| Crystal | Symmetry | Case | Method | Calculated band gap [eV] |
|---|---|---|---|---|
| Ga2InSb3(010) | Cmc21 | 11.4 Å thick | HSE06 hybrid DFT | 0.82 |
| PtSbAs(001) | P213 | 12.4 Å thick | HSE06 hybrid DFT | 0.31 |